{"formula": "Ba3Sc2O5Se", "sg": "P4/mmm", "xc": "r²SCAN", "field gradient Vzz (Sc) [×10²¹ V/m²]": 6.14, "field gradient's asymmetry (Sc)": 0.00, "quadrupole coupling size (Sc) [MHz]": 32.7, "highest NQR line (Sc) [MHz]": 7.00, "field gradient Vzz (Se) [×10²¹ V/m²]": 9.02, "field gradient's asymmetry (Se)": 0.00}
{"formula": "C11H12Cl2N2OS", "sg": "P-1", "xc": "r2SCAN+rVV10 shifted to the HSE06 gap", "onset of direct absorption at 1 per μm [eV]": 4.16, "computed onset above band gap [eV]": 0.04, "onset of direct absorption at 10 per μm [eV]": 4.61, "direct absorption at 589 nm [per μm]": 0.00, "efficiency of an ideal solar cell 0.5 μm thick by direct absorption [%]": 0.0}
{"formula": "Li2SrCrN3", "sg": "Pbca", "xc": "r²SCAN", "quadrupole coupling size (Cr) [MHz]": 13.3, "highest NQR line (Cr) [MHz]": 7.02}
{"formula": "Zr3Fe8Zn", "sg": "R3m", "xc": "r²SCAN", "elastic constant (C11) [GPa]": 232, "elastic constant (C12) [GPa]": 81.9, "elastic constant (C13) [GPa]": 74.0, "elastic constant (C33) [GPa]": 242, "elastic constant (C44) [GPa]": 58.5, "elastic constant (C14) [GPa]": -17.7}
{"formula": "CaRhSb2", "sg": "R3m", "xc": "r2SCAN+rVV10", "wavelength (dip in reflectance) [nm]": 560, "reflectance (dip in reflectance) [%]": 42}
{"formula": "CsPmIn2Br6", "sg": "R3", "xc": "r2SCAN+rVV10 shifted to the HSE06 gap", "remark": "4f levels left out", "onset of direct absorption at 1 per μm [eV]": 4.01, "computed onset above band gap [eV]": 0.23, "onset of direct absorption at 10 per μm [eV]": 4.01, "direct absorption at 589 nm [per μm]": 0.00, "efficiency of an ideal solar cell 0.5 μm thick by direct absorption [%]": 0.0}
{"formula": "LiCuSnO4", "sg": "C2/m", "xc": "r2SCAN shifted to the HSE06 gap", "computed onset above band gap [eV]": 0.19, "onset of direct absorption at 10 per μm [eV]": 2.76, "direct absorption at 589 nm [per μm]": 0.00, "efficiency of an ideal solar cell 0.5 μm thick by direct absorption [%]": 10.5}
{"formula": "alpha-barium dichromate", "xc": "r²SCAN", "elastic constant (C11) [GPa]": 51.5, "elastic constant (C12) [GPa]": 24.0, "elastic constant (C13) [GPa]": 22.7, "elastic constant (C22) [GPa]": 53.2, "elastic constant (C23) [GPa]": 18.7, "elastic constant (C33) [GPa]": 34.6}
{"formula": "Y2Pt4Ga3Si", "sg": "P-4m2", "xc": "r²SCAN", "plasma frequency [eV]": 3.91, "rms Fermi velocity [×10⁵ m/s]": 6.10, "resistivity times mean free path [×10⁻¹⁶ Ω m²]": 19.8, "lowest plasma frequency [eV]": 2.07, "highest plasma frequency [eV]": 4.57, "resistivity times mean free path along best axis [×10⁻¹⁶ Ω m²]": 14.5}
{"formula": "La4NiSb", "sg": "P21/m", "xc": "r²SCAN", "computed band gap [eV]": 0.00}
{"formula": "Ta5W", "sg": "P4/mmm", "xc": "r²SCAN", "electrons per atom (filled shells, Ta 5d)": 4.0, "band centre from the Fermi level (filled shells, Ta 5d) [eV]": -1.80, "electrons per atom (filled shells, W 5d)": 5.0, "band centre from the Fermi level (filled shells, W 5d) [eV]": -2.00}
{"formula": "ScGa2AlO6", "sg": "C2/c", "xc": "r²SCAN", "elastic constant (C11) [GPa]": 278, "elastic constant (C12) [GPa]": 106, "elastic constant (C13) [GPa]": 127, "elastic constant (C22) [GPa]": 295, "elastic constant (C23) [GPa]": 137, "elastic constant (C33) [GPa]": 361}